Calculated properties

| formula | symmetry | theory | remark | formation energy [eV per atom] | experiment |
|---|---|---|---|---|---|
| hexagonal WMo3S2Te6 | #187 | PET-MAD-S 1.6 (machine-learned potential) | doubtful: it includes the strain energy of another functional's geometry | -0.37 | - |
| tetragonal Cd7Ge (cadmium germanide) | #123 | SCAN | doubtful: it includes the strain energy of another functional's geometry | 0.09 | - |
| orthorhombic Rb2MnGe2O6 | #20 | PBE+U | - | -2.15 | - |
| trigonal TaNbP2 (tantalum niobium phosphide) | #164 | PBEsol | - | -0.77 | - |
| WC-type niobium mononitride | - | LDA | - | -1.53 | NbN (phase not stated): formation enthalpy -59 kcal/mol (298 K) |
| hexagonal MoSeTe | #187 | r²SCAN | doubtful: it includes the strain energy of another functional's geometry | -0.47 | - |
| orthorhombic iron distannide | #69 | PBEsol | doubtful: it includes the strain energy of another functional's geometry | -0.07 | - |
| orthorhombic Al2B4N3Sb3 | #38 | rev-vdW-DF2 | doubtful: it relaxed to a cell whose proportions differ from the given one's by over 8% | 0.35 | - |
| tetragonal GaBiO2Te | #107 | LDA | doubtful: it includes the strain energy of another functional's geometry | -1.03 | - |
| Al2PBi | P3m1 | PET-OMat-S (machine-learned potential) | - | -0.13 | - |
| monoclinic Rb2Ge2Br3I3 | #8 | PET-OMat-S (machine-learned potential) | - | -1.06 | - |
| monoclinic NaSb (sodium antimonide) | #14 | r²SCAN | - | -0.45 | formation enthalpy -15.8 kcal/mol (monoclinic, 298 K) |